DFT results

* HfCaO2S (P4/mmm, tetragonal), at 6 gigapascals: GW (G0W0 from PBE) theoretical energy band gap 3.57 eV
* Pt8GeSi7 (Cm, monoclinic), (010) in-plane biaxial strain of +1%: GGA-PBE lattice constant a 12.19 Å, b-axis lattice constant 7.210 Å, unit cell dimension c 5.732 Å, density 12.07 g/cc, average nearest-neighbor distance 2.456 Å, smallest first-neighbour distance of germanium 2.539 Å